Simulation summary

| Formula | System | Theory | Remark | Result |
|---|---|---|---|---|
| amorphous InGaZnO4 | O atom (bonded to 2 Ga and 2 Zn; 3.59 Å from the defect) at interstitial H (charge -1; as a hydroxyl; nearest metals Zn at 2.3 Å, Ga at 2.5 Å, Zn at 2.8 Å, Ga at 2.9 Å and Ga at 3.2 Å) | HSE06 on r2SCAN geometries | such values missed their lab check; a learned potential made the glass; it may ionize in a larger cell; metals trap two of the electrons, and in HSE06 such forms are almost never as stable as charge +1; includes a lasting rearrangement of the glass | ¹⁷O quadrupole coupling constant (C_Q) -2.92 MHz |
| amorphous indium gallium zinc oxide with an atomic ratio of In:Ga:Zn = 2:2:1 | O atom (bonded to 1 In, 2 Ga and 1 Zn; 3.42 Å from the defect) at interstitial H (charge +1; as a hydroxyl; nearest metals Ga at 2.2 Å, Ga at 2.5 Å, Ga at 2.7 Å, In at 2.8 Å and Ga at 3.3 Å) | LAK on r2SCAN geometries | such values missed their lab check; a learned potential made the glass | ¹⁷O quadrupole coupling constant (C_Q) 4.58 MHz |
| amorphous indium gallium zinc oxide with an atomic ratio of In:Ga:Zn = 1:1:2 | O atom (bonded to 4 Zn at 1.94 to 2.06 Å), defect-free, quenched sample 5 | HSE06 on r2SCAN geometries | such values missed their lab check; a learned potential made the glass | ¹⁷O quadrupole coupling constant (C_Q) 2.94 MHz |
| amorphous indium gallium zinc oxide with an atomic ratio of In:Ga:Zn = 1:4:1 | O atom (bonded to 1 In and 2 Ga; 3.91 Å from the defect) at interstitial H (charge +1; as a hydroxyl; nearest metals Ga at 2.5 Å, Zn at 2.5 Å, In at 3.0 Å, Ga at 3.4 Å and In at 3.4 Å) | HSE06 on r2SCAN geometries | such values missed their lab check; a learned potential made the glass | ¹⁷O quadrupole coupling constant (C_Q) 6.27 MHz |
| amorphous oxide of In and Zn in the atomic ratio 1:5 | O atom (bonded to 1 In and 3 Zn; 3.91 Å from the defect) at an O vacancy (charge +2; the missing O was bonded to 4 Zn; nearest metals Zn at 2.0 Å, Zn at 2.4 Å, Zn at 2.4 Å, Zn at 2.5 Å and Zn at 3.2 Å) | DFT (r2SCAN) | such values missed their lab check; a learned potential made the glass; includes a lasting rearrangement of the glass | ¹⁷O quadrupole coupling constant (C_Q) 2.38 MHz; EFG asymmetry parameter η 0.39 |
| amorphous In-Ga-Zn oxide (In:Ga:Zn = 4:2:3) | O atom (bonded to 1 In, 1 Ga and 2 Zn; 3.21 Å from the defect) at an O vacancy holding one H (charge -1; as H on metal; the missing O was bonded to 2 In and 2 Ga; nearest metals In at 1.5 Å, Zn at 1.7 Å, In at 2.3 Å, Ga at 2.8 Å and Ga at 3.7 Å) | LAK on r2SCAN geometries | such values missed their lab check; a learned potential made the glass; metals trap two of the electrons, and in HSE06 such forms are almost never as stable as charge +1 | ¹⁷O quadrupole coupling constant (C_Q) 3.29 MHz |
| amorphous oxide of In and Zn in the atomic ratio 1:3 | O atom (bonded to 4 Zn; 3.53 Å from the defect) at an O vacancy holding two H (charge +2; as one H on metal and a hydroxyl; the missing O was bonded to 1 In and 3 Zn; nearest metals Zn at 1.9 Å, Zn at 1.9 Å, In at 2.4 Å, Zn at 2.5 Å and Zn at 3.0 Å) | HSE06 on r2SCAN geometries | such values missed their lab check; a learned potential made the glass | ¹⁷O quadrupole coupling constant (C_Q) -1.53 MHz |
| amorphous In-Ga-Zn oxide (In:Ga:Zn = 2:1:1) | O atom (bonded to 1 In and 2 Ga at 1.87 to 2.15 Å), defect-free, quenched sample 7 | r2SCAN with semicore states | such values missed their lab check; a learned potential made the glass | ¹⁷O quadrupole coupling constant (C_Q) 6.14 MHz |
| amorphous indium gallium zinc oxide with an atomic ratio of In:Ga:Zn = 1:2:1 | O atom (bonded to 2 In, 1 Ga and 1 Zn at 1.91 to 2.49 Å), defect-free, quenched sample 4 | HSE06 on r2SCAN geometries | such values missed their lab check; a learned potential made the glass; the sign means little, as η is near 1 | ¹⁷O quadrupole coupling constant (C_Q) -3.23 MHz |
| amorphous indium gallium zinc oxide with an atomic ratio of In:Ga:Zn = 2:1:2 | O atom (bonded to 1 In and 3 Ga; 2.80 Å from the defect) at an O vacancy holding one H (charge -1; as H on metal; the missing O was bonded to 1 In, 1 Ga and 1 Zn; nearest metals Ga at 1.9 Å, Zn at 1.9 Å, In at 2.2 Å, In at 3.5 Å and Ga at 3.5 Å) | HSE06 on r2SCAN geometries | such values missed their lab check; a learned potential made the glass; it may ionize in a larger cell; metals trap two of the electrons, and in HSE06 such forms are almost never as stable as charge +1 | ¹⁷O quadrupole coupling constant (C_Q) 1.74 MHz |